Relaxed structures from a DFT study of SiH4 adsorbed on Ru/Si-terminated CsCl-type RuSi(110) precovered with 14.4 Si per nm²

They can include metastable forms and reference structures, such as a clean host or a free molecule. Learned potentials proposed many of the starting structures, and made any amorphous part.

A slab (H4Ru32Si47), relaxed in rev-vdW-DF2 with the first 32 atoms held:
83
Lattice="10.1525 0 0 -3.3842 9.5719 0 0 0 27.5" pbc="T T F"
Ru 0.846 1.196 6
Si 3.384 1.196 6
Ru 5.922 1.196 6
Si 8.46 1.196 6
Si 0 3.59 6
Ru 2.538 3.59 6
Si 5.076 3.59 6
Ru 7.614 3.59 6
Ru -0.846 5.982 6
Si 1.692 5.982 6
Ru 4.23 5.982 6
Si 6.768 5.982 6
Si -1.692 8.375 6
Ru 0.846 8.375 6
Si 3.384 8.375 6
Ru 5.922 8.375 6
Si 0 0 8.072
Ru 2.538 0 8.072
Si 5.076 0 8.072
Ru 7.614 0 8.072
Ru -0.846 2.393 8.072
Si 1.692 2.393 8.072
Ru 4.23 2.393 8.072
Si 6.768 2.393 8.072
Si -1.692 4.786 8.072
Ru 0.846 4.786 8.072
Si 3.384 4.786 8.072
Ru 5.922 4.786 8.072
Ru -2.538 7.179 8.072
Si 0 7.179 8.072
Ru 2.538 7.179 8.072
Si 5.076 7.179 8.072
Si 3.411 1.228 10.133
Ru 2.536 3.591 10.142
Si 5.085 3.613 10.133
Ru 7.605 3.585 10.124
Si 6.795 6.013 10.134
Si -1.683 8.398 10.132
Ru 0.838 8.37 10.124
Ru 5.92 8.377 10.142
Ru 0.845 1.192 10.15
Ru 5.913 1.188 10.153
Si 8.437 1.15 10.168
Si -0.023 3.545 10.165
Si 1.669 5.936 10.17
Ru -0.855 5.973 10.153
Ru 4.23 5.978 10.153
Si 3.361 8.331 10.166
Si 6.729 2.431 12.128
Si -0.039 7.216 12.128
Si 0.031 0.016 12.231
Ru 2.614 0.114 12.202
Ru 9.144 2.258 12.214
Si 1.713 2.364 12.167
Ru 4.294 2.517 12.228
Ru 0.759 4.609 12.231
Si -1.672 4.742 12.174
Si 3.414 4.801 12.236
Ru 5.999 4.9 12.207
Ru 2.376 7.044 12.218
Si 5.099 7.15 12.169
Ru -2.474 7.303 12.23
Ru 4.143 9.396 12.232
Si 1.713 9.528 12.173
Si 3.98 0.903 14.284
Si 7.366 5.691 14.289
Si 7.694 1.971 14.382
Si 1.097 3.144 14.435
Si 6.003 3.716 14.403
Si 0.925 6.758 14.383
Si 4.479 7.932 14.435
Si -0.767 8.5 14.396
Si 6.29 0.096 14.464
Si -0.22 1.187 14.459
Si 3.618 3.348 14.526
Si -0.476 4.88 14.463
Si 3.164 5.973 14.466
Si 7.001 8.14 14.526
H 2.067 1.99 17.413
H 0.641 0.021 17.575
H -0.323 9.353 17.671
Si 1.909 0.649 18.049
H 1.861 0.805 19.53

A slab (H4Ru32Si47), relaxed in rev-vdW-DF2 with the first 32 atoms held:
83
Lattice="10.1525 0 0 -3.3842 9.5719 0 0 0 27.5" pbc="T T F"
Ru 0.846 1.196 6
Si 3.384 1.196 6
Ru 5.922 1.196 6
Si 8.46 1.196 6
Si 0 3.59 6
Ru 2.538 3.59 6
Si 5.076 3.59 6
Ru 7.614 3.59 6
Ru -0.846 5.982 6
Si 1.692 5.982 6
Ru 4.23 5.982 6
Si 6.768 5.982 6
Si -1.692 8.375 6
Ru 0.846 8.375 6
Si 3.384 8.375 6
Ru 5.922 8.375 6
Si 0 0 8.072
Ru 2.538 0 8.072
Si 5.076 0 8.072
Ru 7.614 0 8.072
Ru -0.846 2.393 8.072
Si 1.692 2.393 8.072
Ru 4.23 2.393 8.072
Si 6.768 2.393 8.072
Si -1.692 4.786 8.072
Ru 0.846 4.786 8.072
Si 3.384 4.786 8.072
Ru 5.922 4.786 8.072
Ru -2.538 7.179 8.072
Si 0 7.179 8.072
Ru 2.538 7.179 8.072
Si 5.076 7.179 8.072
Si 3.412 1.228 10.137
Ru 2.538 3.59 10.141
Si 5.086 3.613 10.133
Ru 7.606 3.584 10.124
Si 6.795 6.015 10.132
Si -1.682 8.4 10.132
Ru 0.838 8.371 10.125
Ru 5.919 8.378 10.138
Si 8.436 1.15 10.169
Ru 0.847 1.192 10.152
Ru 5.912 1.188 10.155
Si -0.022 3.544 10.165
Si 1.668 5.936 10.17
Ru -0.854 5.974 10.152
Ru 4.228 5.978 10.151
Si 3.361 8.33 10.165
Si 6.73 2.431 12.132
Si -0.043 7.22 12.134
Si 0.027 0.017 12.229
Ru 2.616 0.112 12.209
Ru 9.144 2.256 12.217
Si 1.715 2.362 12.169
Ru 4.297 2.522 12.234
Ru 0.761 4.606 12.228
Si -1.669 4.743 12.17
Si 3.414 4.804 12.235
Ru 5.999 4.903 12.202
Ru 2.375 7.043 12.217
Si 5.094 7.15 12.17
Ru -2.478 7.305 12.221
Ru 4.143 9.392 12.228
Si 1.714 9.527 12.175
Si 3.998 0.921 14.295
Si 7.376 5.711 14.271
Si 7.704 2.003 14.392
Si 1.107 3.16 14.436
Si 6.011 3.743 14.408
Si 0.925 6.769 14.388
Si 4.491 7.947 14.443
Si -0.746 8.53 14.426
Si 6.31 0.118 14.459
Si -0.213 1.205 14.462
Si 3.626 3.37 14.529
Si -0.474 4.889 14.458
Si 3.167 5.992 14.464
Si 7.017 8.168 14.514
H -1.131 6.641 17.409
H 7.748 4.566 17.499
H 6.615 6.707 17.782
Si 7.869 5.946 18.053
H -2.054 5.872 19.524

A slab (H4Ru32Si47), relaxed in rev-vdW-DF2 with the first 32 atoms held:
83
Lattice="10.1525 0 0 -3.3842 9.5719 0 0 0 27.5" pbc="T T F"
Ru 0.846 1.196 6
Si 3.384 1.196 6
Ru 5.922 1.196 6
Si 8.46 1.196 6
Si 0 3.59 6
Ru 2.538 3.59 6
Si 5.076 3.59 6
Ru 7.614 3.59 6
Ru -0.846 5.982 6
Si 1.692 5.982 6
Ru 4.23 5.982 6
Si 6.768 5.982 6
Si -1.692 8.375 6
Ru 0.846 8.375 6
Si 3.384 8.375 6
Ru 5.922 8.375 6
Si 0 0 8.072
Ru 2.538 0 8.072
Si 5.076 0 8.072
Ru 7.614 0 8.072
Ru -0.846 2.393 8.072
Si 1.692 2.393 8.072
Ru 4.23 2.393 8.072
Si 6.768 2.393 8.072
Si -1.692 4.786 8.072
Ru 0.846 4.786 8.072
Si 3.384 4.786 8.072
Ru 5.922 4.786 8.072
Ru -2.538 7.179 8.072
Si 0 7.179 8.072
Ru 2.538 7.179 8.072
Si 5.076 7.179 8.072
Si 3.41 1.228 10.131
Ru 2.534 3.592 10.143
Si 5.085 3.613 10.131
Ru 7.606 3.585 10.125
Si 6.795 6.013 10.134
Si -1.684 8.398 10.132
Ru 0.838 8.37 10.123
Ru 5.919 8.378 10.144
Ru 0.845 1.192 10.152
Ru 5.914 1.188 10.152
Si 8.439 1.152 10.169
Si -0.023 3.546 10.168
Si 1.671 5.937 10.168
Ru -0.855 5.973 10.153
Ru 4.232 5.977 10.153
Si 3.362 8.332 10.166
Si 6.729 2.43 12.125
Si -0.036 7.215 12.122
Si 0.033 0.016 12.241
Ru 2.613 0.116 12.201
Ru 9.145 2.26 12.217
Si 1.714 2.366 12.168
Ru 4.294 2.515 12.226
Ru 0.758 4.614 12.235
Si -1.671 4.742 12.174
Si 3.416 4.801 12.239
Ru 5.999 4.9 12.208
Ru 2.378 7.045 12.215
Si 5.101 7.151 12.166
Ru -2.471 7.301 12.231
Ru 4.143 9.399 12.235
Si 1.714 9.528 12.17
Si 3.966 0.886 14.277
Si 7.355 5.673 14.292
Si 7.686 1.947 14.375
Si 1.085 3.135 14.432
Si 5.993 3.691 14.395
Si 0.926 6.75 14.375
Si 4.471 7.92 14.427
Si -0.782 8.475 14.377
Si 6.277 0.078 14.469
Si -0.224 1.174 14.471
Si 3.609 3.323 14.528
Si -0.481 4.877 14.47
Si 3.163 5.959 14.468
Si 6.991 8.109 14.534
H 4.801 0.259 17.526
H -0.033 7.875 17.543
H 2.379 0.537 17.634
Si 0.146 9.263 18.063
H 0.21 9.225 19.552

A slab (H4Ru32Si47), relaxed in rev-vdW-DF2 with the first 32 atoms held:
83
Lattice="10.1525 0 0 -3.3842 9.5719 0 0 0 27.5" pbc="T T F"
Ru 0.846 1.196 6
Si 3.384 1.196 6
Ru 5.922 1.196 6
Si 8.46 1.196 6
Si 0 3.59 6
Ru 2.538 3.59 6
Si 5.076 3.59 6
Ru 7.614 3.59 6
Ru -0.846 5.982 6
Si 1.692 5.982 6
Ru 4.23 5.982 6
Si 6.768 5.982 6
Si -1.692 8.375 6
Ru 0.846 8.375 6
Si 3.384 8.375 6
Ru 5.922 8.375 6
Si 0 0 8.072
Ru 2.538 0 8.072
Si 5.076 0 8.072
Ru 7.614 0 8.072
Ru -0.846 2.393 8.072
Si 1.692 2.393 8.072
Ru 4.23 2.393 8.072
Si 6.768 2.393 8.072
Si -1.692 4.786 8.072
Ru 0.846 4.786 8.072
Si 3.384 4.786 8.072
Ru 5.922 4.786 8.072
Ru -2.538 7.179 8.072
Si 0 7.179 8.072
Ru 2.538 7.179 8.072
Si 5.076 7.179 8.072
Si 3.411 1.228 10.134
Ru 2.536 3.591 10.14
Si 5.086 3.613 10.133
Ru 7.606 3.585 10.124
Si 6.796 6.013 10.135
Si -1.683 8.399 10.134
Ru 0.837 8.37 10.124
Ru 5.922 8.376 10.14
Si 8.437 1.15 10.169
Ru 0.846 1.192 10.152
Ru 5.912 1.189 10.151
Si -0.023 3.545 10.166
Si 1.668 5.936 10.17
Ru -0.855 5.974 10.154
Ru 4.23 5.977 10.152
Si 3.361 8.33 10.163
Si 6.728 2.432 12.129
Si -0.04 7.219 12.133
Si 0.029 0.017 12.234
Ru 2.615 0.115 12.207
Ru 9.144 2.257 12.216
Si 1.713 2.364 12.169
Ru 4.293 2.519 12.227
Ru 0.759 4.608 12.23
Si -1.67 4.742 12.175
Si 3.413 4.803 12.234
Ru 5.999 4.899 12.207
Ru 2.376 7.044 12.216
Si 5.098 7.15 12.169
Ru -2.474 7.305 12.231
Ru 4.144 9.394 12.223
Si 1.713 9.53 12.169
Si 3.994 0.917 14.287
Si 7.375 5.703 14.29
Si 6.3 0.105 14.447
Si 7.698 1.987 14.384
Si 1.102 3.155 14.437
Si 6.013 3.734 14.415
Si 0.93 6.775 14.388
Si 4.488 7.942 14.434
Si -0.755 8.523 14.415
Si -0.218 1.199 14.465
Si 3.627 3.365 14.525
Si -0.468 4.894 14.462
Si 3.168 5.986 14.465
Si 7.01 8.153 14.526
H 6.435 2.067 17.421
H 1.968 9.461 17.578
H 7.774 0.067 17.796
Si 6.472 0.733 18.089
H 6.324 0.914 19.561

A slab (H4Ru32Si47), relaxed in rev-vdW-DF2 with the first 32 atoms held:
83
Lattice="10.1525 0 0 -3.3842 9.5719 0 0 0 27.5" pbc="T T F"
Ru 0.846 1.196 6
Si 3.384 1.196 6
Ru 5.922 1.196 6
Si 8.46 1.196 6
Si 0 3.59 6
Ru 2.538 3.59 6
Si 5.076 3.59 6
Ru 7.614 3.59 6
Ru -0.846 5.982 6
Si 1.692 5.982 6
Ru 4.23 5.982 6
Si 6.768 5.982 6
Si -1.692 8.375 6
Ru 0.846 8.375 6
Si 3.384 8.375 6
Ru 5.922 8.375 6
Si 0 0 8.072
Ru 2.538 0 8.072
Si 5.076 0 8.072
Ru 7.614 0 8.072
Ru -0.846 2.393 8.072
Si 1.692 2.393 8.072
Ru 4.23 2.393 8.072
Si 6.768 2.393 8.072
Si -1.692 4.786 8.072
Ru 0.846 4.786 8.072
Si 3.384 4.786 8.072
Ru 5.922 4.786 8.072
Ru -2.538 7.179 8.072
Si 0 7.179 8.072
Ru 2.538 7.179 8.072
Si 5.076 7.179 8.072
Si 3.411 1.228 10.133
Ru 2.536 3.591 10.142
Si 5.085 3.613 10.133
Ru 7.605 3.585 10.124
Si 6.795 6.013 10.134
Si -1.683 8.399 10.132
Ru 0.838 8.37 10.124
Ru 5.92 8.377 10.142
Ru 0.846 1.192 10.15
Ru 5.913 1.188 10.153
Si 8.437 1.15 10.168
Si -0.023 3.545 10.166
Si 1.669 5.936 10.17
Ru -0.855 5.974 10.153
Ru 4.23 5.978 10.153
Si 3.361 8.331 10.166
Si 6.729 2.432 12.128
Si -0.039 7.217 12.128
Si 0.031 0.016 12.231
Ru 2.614 0.114 12.203
Ru 9.144 2.258 12.214
Si 1.713 2.364 12.167
Ru 4.294 2.517 12.228
Ru 0.759 4.609 12.231
Si -1.671 4.742 12.174
Si 3.414 4.801 12.236
Ru 5.999 4.9 12.207
Ru 2.376 7.044 12.217
Si 5.098 7.15 12.169
Ru -2.474 7.303 12.23
Ru 4.143 9.396 12.232
Si 1.713 9.528 12.173
Si 3.981 0.904 14.284
Si 7.368 5.692 14.289
Si 7.695 1.973 14.382
Si 1.098 3.146 14.435
Si 6.004 3.718 14.405
Si 0.927 6.76 14.383
Si 4.481 7.934 14.435
Si -0.765 8.502 14.398
Si 6.292 0.097 14.465
Si -0.219 1.188 14.458
Si 3.619 3.348 14.526
Si -0.474 4.883 14.464
Si 3.167 5.975 14.466
Si 7.003 8.14 14.526
H 2.062 1.985 17.413
H 0.57 0.066 17.572
H -0.404 9.316 17.681
Si 1.856 0.652 18.051
H 1.807 0.812 19.532
